Computed values

Calculations on a sheet of Sc2SeTe2 with GGA-PBEsol yield an enthalpy of formation of -1.4 eV/atom. With LAK, we obtain for anti-Ruddlesden-Popper Sr4Sb2O (space group I4/mmm) (remark: doubtful: it includes the strain energy of another functional's geometry) an enthalpy of formation of -1.7 eV/atom.